First-principles data

At the r2SCAN+rVV10 level, SrGe₂Br₆ (C2/m) shows a mean Sr-site bond distance (CN = 6) of 3.017 Å. At the r²SCAN level, SrZrP₂O₈ (C2/m) shows a mean Sr-site bond distance (CN = 6) of 2.626 Å. At the r²SCAN level, Ba₂SrMgZn₂Se₆ (C2/m) shows a mean Sr-site bond distance (CN = 6) of 3.097 Å.